Computed values

| Formula | Case | Method | Remark | Result |
|---|---|---|---|---|
| H(ads) on RhAl(110) with Al/Rh termination and 5.9 Cl(ads) per nm² already present | in-plane cell area 1.01 nm² | rev-vdW-DF2 | - | net charge of the adsorbed species by Bader analysis -0.37 e; ΔΦ (after minus before adsorption) 0.02 eV; highest-frequency harmonic mode of the adsorbate 1112 1/cm |
| cubic ZnS | point defect V_S, spin magnetic moments of 0 and 1 μB in charge states 0 and -1, respectively | HISS | from an extrapolated curve; such values missed their lab check | relaxation energy in charge state -1, from the equilibrium geometry of charge state 0 0.86 eV; Huang–Rhys factor on the q = -1 potential energy surface, starting from the q = 0 structure 51 |
| non-crystalline In-Zn oxide of metal composition In:Zn = 5:1 | O atom (bonded to 3 In and 1 Zn at 1.95 to 2.19 Å), no defects, quench #5 | HSE06 on r2SCAN geometries | such values missed their lab check; a learned potential made the glass | NQCC C_Q for ¹⁷O -0.93 MHz |
| LiNbO3-type TaLiO3 | point defect Pt_Ta | DD-RSH-CAM | - | nearest-neighbour Pt–O distance, charge state -3 2.01 angstrom; Pt displacement from the ideal lattice site, charge state -3 0.08 angstrom |
| (101) surface of α-cristobalite SiO2 with 4.9 Q³ silanols/nm² | band of the bend of OH bonded to Si (mixed with the Si-O stretch of OH bonded to Si; motion of the slab's own bonds; the higher in wavenumber of 2 such; one mode per cell) at the reacting site after the step O-HfCl3* + H2O2 → O-HfCl2(OOH)* + HCl (earlier: HfCl4 binds at O-H and loses Cl as HCl), in-plane cell area of 1.6 nm² | rev-vdW-DF2 | such values missed their lab check in r2SCAN+rVV10; the product may have lower forms | harmonic frequency 951 1/cm |
| amorphous Ga-Zn oxide (Ga:Zn = 1:1) | O atom (bonded to 1 Ga and 2 Zn; 3.56 Å from the defect) at interstitial H (charge -1; as a hydroxyl; nearest metals Ga at 2.5 Å, Ga at 2.6 Å, Zn at 2.6 Å, Zn at 2.9 Å and Zn at 3.4 Å) | DFT-r2SCAN | such values missed their lab check; a learned potential made the glass; metals trap two of the electrons; includes a lasting rearrangement of the glass | NQCC C_Q for ¹⁷O 5.12 MHz; asymmetry ηQ of the quadrupole coupling tensor 0.36 |
| zinc-blende InP | P_In-Be_In pair, charge -1, Cs symmetry, local vibrational mode: the 8th highest of 13 found about its light atoms, mostly of atoms other than the defect's Be and P, in a phonon gap | DFT-r2SCAN | further local modes may be missing; the cell may be too small | kinetic energy fraction of the mode localized on the larger contributor of the 2 P neighbors at 2.24 Å from the defect Be 0.22; kinetic-energy fraction of the mode carried by the higher-contributing of 2 P atoms 2.32 Å from the defect's P 0.18; fractional contribution to the mode kinetic energy from the lesser contributor of 2 phosphorus atoms 2.32 Å from the defect's phosphorus 0.17; squared amplitude of the mode's normalized mass-weighted eigenvector on one P atom 2.90 Å from the defect's P 0.09; kinetic energy fraction of the mode localized on the larger contributor of the 2 P neighbors at 2.26 Å from the defect Be 0.05; mode KE fraction on one P at 2.26 Å from defect Be (lower of 2 values) 0.04 |
| an O dangling bond (backed by one Si) with added F near the interface of SiO2 on Si0.75Ge0.25(001) strained to Si | 5.4 Å into the amorphous SiO2 from interface 1 | DFT-HSE06 | one site in one model; shallow levels aren't counted; a lower structure may be missing; the passivant doesn't stay bonded at the defect; the defect moves or rebonds away from this site | sole stable charge state within the Si0.75Ge0.25 band gap -1 e |
| gaseous CoCp(CO)(thf) | name: carbonyl(cyclopentadienyl)(tetrahydrofuran)cobalt | G0W0@ωB97X-D3(BJ)//ωB97X-D3(BJ) | not checked against measurements; a ground state's spin is unsure | vertical ionization energy from occupied level 25 (counted from the HOMO, degenerate levels as one) 15.5 eV; vertical ionization energy from occupied level 26 (counted from the HOMO, degenerate levels as one) 15.6 eV; vertical ionization energy from occupied level 27 (counted from the HOMO, degenerate levels as one) 16.8 eV; vertical ionization energy from occupied level 28 (counted from the HOMO, degenerate levels as one) 17.3 eV; vertical ionization energy from occupied level 29 (counted from the HOMO, degenerate levels as one) 17.6 eV; vertical ionization energy from occupied level 30 (counted from the HOMO, degenerate levels as one) 17.7 eV |
| non-crystalline Ga-Zn oxide of metal composition Ga:Zn = 1:5 | O atom (bonded to 2 Ga and 2 Zn; 2.94 Å from the defect) at interstitial H (charge +1; as a hydroxyl; nearest metals Zn at 2.5 Å, Zn at 2.5 Å, Ga at 2.7 Å, Zn at 2.9 Å and Zn at 3.3 Å) | HSE06 on r2SCAN geometries | such values missed their lab check; a learned potential made the glass; the sign means little, as η is near 1 | NQCC C_Q for ¹⁷O 2.77 MHz |
| cubic Y2O3 | O_i-Ge_Y pair, ground-state configuration in each charge state | DD-r2SCAN | the supercell may bias an open shell's anisotropy; not checked against measurements | min eig(Pij), elastic dipole tensor, q = +2, EF − E_VBM = 0 (positive for expansion) -6.6 eV; intermediate principal value of the elastic dipole tensor (positive = expansive) for charge state +2, Fermi level at the VBM -5.2 eV; most positive principal value of the elastic dipole tensor for charge state +2, Fermi level pinned at the VBM (positive for an expansive defect) 1.3 eV |
| HfAl2O5 (amorphous) | one Kr atom, at one cell's bottleneck, in a ring of 5 Al and 5 O atoms, centred 1.17 Å from the nearest atom of the undisturbed glass, closest contact Kr to Al 2.48 Å | r2SCAN+rVV10 | a learned potential made the glass; bonds of the glass change; a lower path may be missing | hop distance over the barrier 3.1 angstrom; max net atomic shift over the hop (glass atoms only) 1.7 angstrom; barrier height of that single hop above the higher of its two minima, at coarser numerical settings 1.22 eV; barrier height of that single hop above the lower of its two minima, at coarser numerical settings 1.82 eV |
| single magnesium adatom on a bare GaAs(110) surface | - | rev-vdW-DF2 | the same calculation in r2SCAN+rVV10 missed its lab check on barriers | minimum activation energy for surface diffusion by hopping 0.683 eV; Ed (hopping, second easiest direction) 1.034 eV |
| tetragonal P4mm BaTiO3(001) ferroelectric capacitor with Cr(001) electrodes under short-circuit boundary conditions | 16 cation planes thick, ending in TiO2 below and BaO above, bcc Cr strained to fit the film, abrupt single-domain model, polarized away from the top interface, planes counted from the interface that the polarization points away from | r2SCAN+rVV10 | not checked against measurements | LDOS at EF (cation plane 1) 0.039 per eV per cation; LDOS at EF (cation plane 2) 0.40 per eV per cation; LDOS at EF (cation plane 3) 0.0055 per eV per cation; LDOS at EF (cation plane 4) 0.53 per eV per cation; LDOS at EF (cation plane 5) 0.0053 per eV per cation; LDOS at EF (cation plane 6) 0.32 per eV per cation |
| adsorbate-free bixbyite-structure In2O3(111) | band of the Mo-Cl stretch of Cl bonded to Mo (one mode per cell) at the reacting site after the step MoO2Cl2 → MoO2Cl* + Cl*, in-plane cell area of 1.8 nm² | DFT-PBEsol | other bonds also changed, which the equation doesn't show; the product may have lower forms | average bond length for the stretching mode 2.242 angstrom |
| bare Rh(111) surface | surface Rh atom (bonded to 9 Rh, and to N and Al of the adsorbate; 0.2 Å above the adsorbate-free surface's top heavy atom; one of 3 alike) beside intact adsorbed Al(NMe2)3, surface concentration Γ = 1.01 nm⁻² | r2SCAN on r2SCAN+rVV10 geometries | - | ground-state partial charge on Rh from Bader analysis -0.11 e; q_Bader(Rh) with the core hole (hole charge included) -0.18 e |